DFT results

Formula	Symmetry	System	Theory	Result
Al4CdO7	C2/c, No. 15	-	r2SCAN meta-GGA	cell parameter a 12.63 Å; unit cell dimension b 8.864 Å; unit cell dimension c 5.422 Å; mass per unit volume 3.771 g/cc; mean NN distance 1.791 Å; β angle of the conventional unit cell 105.4 deg
AlGa3P2Sb2	Pmm2, No. 25	constrained to the Ga3AlAs2Sb2 lattice	GGA-PBEsol	mean NN distance 2.512 Å; average nearest-neighbor distance at the 4-coordinate P site 2.470 Å